DFT results

compound, system, method, remark, ¹⁷O quadrupole coupling C_Q (eQV_zz/h) [MHz], quadrupolar asymmetry
InGaZnO4 with an amorphous structure, "O atom (bonded to 2 In and 1 Zn at 1.87 to 2.05 Å), undefected host, quenched structure no. 5", r2SCAN, such values missed their lab check; a learned potential made the glass, 4.87, 0.68